Computed values

crystal	case	theory	remark	relaxation volume (charge 0) [Å³]
m-hafnium oxide	fluorine–zirconium defect pair (F_O–Zr_Hf), most favourable atomic arrangement for each defect charge	DFT-r2SCAN	not checked against measurements	3.6